DFT results

- Y2Pt3ZnGa4 in C222, Ni substituting for Pt (4-fold site), 1 in 9: HSE06 substitution energy 1.28 eV